Simulation summary

According to PET-OMat-S (machine-learned potential), Sn substituting for Al in RuNiGaAl (Pmmm) (1 in 8) has a substitution energy of 1.92 eV.

According to HSE12s, a (101)-oriented FeAuZn surface (P4/nmm, tetragonal) (11.3 Å slab) has a net magnetic moment of 1.05 μB per atom.

At the DFT-LDA level, a (110)-oriented La2NSeF surface (C2/m, monoclinic) (7.6 Å slab) (remark: doubtful: the cells may differ in a second way, such as a distortion that only some of them made, so their differences needn't come from the stated change) shows an ionization potential of 3.70 eV.

According to HSE03, a 2D form of LiZnCl3 (Cmc2_1, orthorhombic) (3-layer) has an electron affinity of 2.80 eV.

According to r²SCAN, the (11-20) surface of Mg2STe (R3m) (6.4 Å film) has an ionization potential of 5.85 eV.

According to GGA-PBEsol, a neutral Pd vacancy (site 5 of 5) in Pd14AuBi (P4/mmm) (32-atom cell) has a density of states within about 0.4 eV of the Fermi level of 1.345 states/eV per atom.

According to r²SCAN, a (10-10) surface slab of Ca3IrAl3Si2 (approximately 12 Å thick, indexed in the ordered unit cell, with Ba on the outermost Ca sites) has a density of states within about 0.2 eV of the Fermi level of 0.569 states/eV per atom.

According to SevenNet-0 (machine-learned potential), Hf2Cu2SnSiP2 (P-4m2, tetragonal) has a volume of 16.2 Å³ per atom.

At the r²SCAN level, a neutral Ge vacancy defect (VGe) (site 9 of 10) in SnGe10Si (P3m1, trigonal) (48-atom simulation cell) shows a mean outward shift of the defect site's first shell of neighbours of -0.263 Å and a largest shift of a host atom of 0.293 Å.

According to HSE, Sb replacing In (SbIn) (site 3 of 3) in Pt3In2 (P6_3/mmc, hexagonal) (on 1 of 16 sublattice sites) has a substitution energy of 0.55 eV.

At the GGA-PBEsol level, a neutral In vacancy defect (VIn) (next to 1 As and 3 Sb) in InGa2AsSb2 (Pm, monoclinic) (24-atom simulation cell, with respect to the elemental phases) (remark: doubtful) shows a formation energy of 1.78 eV.

According to HSE, a (100)-oriented MgCd2Hg2Se5 surface (I-4m2, tetragonal) (8.6 Å slab) has an ionization potential of 6.09 eV.